monoclinic HfO₂ [#14], defect pair of a N dopant on an O site and a N dopant on an O site (N_O–N_O), 3-fold Hf-coordinated O site (mean distance 2.08 Å) and 3-fold Hf-coordinated O site (mean distance 2.08 Å), total magnetic moment 2 μB for q = +2 and 1 μB for q = +1
functional: HSE06 + one-dimensional multiphonon theory
remark: the spin is unsure; the host also self-traps holes; such values missed their lab check badly, and real capture can be far faster
direct multiphonon capture cross-section at 300 K (hole capture at charge +1): 3.3e-21 cm²
direct multiphonon capture cross-section at 150 K (hole capture at charge +1): 8.7e-23 cm²
direct multiphonon capture cross-section at 450 K (hole capture at charge +1): 3.6e-20 cm²
direct multiphonon capture coefficient at 300 K (hole capture at charge +1): 2.2e-14 cm³/s
activation energy of the capture cross-section near 300 K (hole capture at charge +1): 0.15 eV

2H-MoTe₂ (P63/mmc) doped on the Te site to F/(F + Te) = 6.25% (1.6×10²¹ cm⁻³), bulk layered crystal, periodic array of neutral dopants, at the undoped r2SCAN+rVV10 lattice, a competing form, site symmetry m
functional: r2SCAN+rVV10
remark: not checked against measurements
energy relative to the preferred form with site symmetry 3m: -0.02 eV
mean nearest-neighbor distance of F: 2.415 Å
shortest nearest-neighbor distance of F: 2.181 Å
longest nearest-neighbor distance of F: 2.882 Å
displacement of F from the lattice site: 0.62 Å
magnetic moment per dopant: 1 μB

second intermediate in the aqueous cleavage of the Si-Si bond of SiF3-Si(SiH3)2GeH3 (a cluster model of SiGe) by OH⁻, 3 further explicit waters, etchant at 1 mol/L, associative path; at this point: adduct
functional: ωB97M-V/SMD//B3LYP-D4
Si-Si Wiberg bond order (bond to the leaving group): 0.73
intrinsic atomic orbital charge on the central Si: 1.71 e
intrinsic atomic orbital charge on the leaving Si: -0.24 e

the reaction CH3CH2I* → CH2CH2I* + H* on Mo(110) precovered with 8.9 Cl per nm², 1.12 nm² cell
functional: harmonic transition-state theory on optB88-vdW//rev-vdW-DF2
remark: the same calculation in rev-vdW-DF2 missed its lab check on clean surfaces' barriers; the layer rearranges into a higher form than its reference, and a lower one may exist; the barrier may be too high, as the path starts above the reactants' lowest state
log10 of the backward rate constant in s⁻¹ (300 °C, per site at unit coverages): 9.5